Calculated properties

Compound & System & Functional & Remark & Result \\
\hline
gaseous Mo(iPrCp)H2 & name: dihydrido(isopropylcyclopentadienyl)molybdenum & G0W0@ωB97X-D3(BJ)//ωB97X-D3(BJ) & not checked against measurements & binding energy of the occupied level numbered 25 from the HOMO, degenerate sets counted once 19.9 eV; binding energy of the occupied level numbered 26 from the HOMO, degenerate sets counted once 22.4 eV; binding energy of the occupied level numbered 27 from the HOMO, degenerate sets counted once 23.0 eV; binding energy of the occupied level numbered 28 from the HOMO, degenerate sets counted once 25.5 eV; binding energy of the occupied level numbered 29 from the HOMO, degenerate sets counted once 27.5 eV \\
gaseous Co(CO)(NO)(SMe2) & name: carbonyl(dimethyl sulfide)(nitrosyl)cobalt & G0W0@ωB97X-D3(BJ)//ωB97X-D3(BJ) & not checked against measurements; spin-contaminated & binding energy of the occupied level numbered 25 from the HOMO, degenerate sets counted once 16.2 eV; binding energy of the occupied level numbered 26 from the HOMO, degenerate sets counted once 16.3 eV; binding energy of the occupied level numbered 27 from the HOMO, degenerate sets counted once 16.4 eV; binding energy of the occupied level numbered 28 from the HOMO, degenerate sets counted once 18.6 eV; binding energy of the occupied level numbered 29 from the HOMO, degenerate sets counted once 19.7 eV; binding energy of the occupied level numbered 30 from the HOMO, degenerate sets counted once 20.6 eV \\